[r2SCAN on r2SCAN+rVV10 geometries] SiO2(101) (α-cristobalite, single SiOH: 4.9 nm⁻²), C atom (in C4H12NO3Si; bonded to 3 H and N) of the adsorbed product of the step O-SiMe2(NMe2)* + O3 → O-SiMe2(NMeCH2-OOOH)* (earlier: SiMe2(NMe2)2 binds at O-H and loses NMe2 as HNMe2), coverage 0.61 per nm² (remark: the product may have lower forms): ground-state Bader charge of C = 0.29 e, net Bader charge of the core-ionized carbon atom, core-hole charge included = -0.79 e, ΔN_Bader of the adsorbate (core-hole state minus ground state, overestimates charge transfer) = 0.07